compound & space group & case & method & remark & surface energy [J/m2] \\
\hline
BaCoO$_3$ & #63 & (100) surface, 5.7 Å thick film & PBEsol & doubtful & 0.61 \\